Calculated properties

near-interfacial V_O in an amorphous HfO₂/SiO₂ bilayer, both layers amorphous, within non-crystalline HfO₂, 0.3 Å from interface no. 1; TASK (remark: one site in one model; shallow levels aren't counted; a lower structure may be missing); equilibrium defect charge in the n-type limit, EF = EC of amorphous HfO₂: -2 e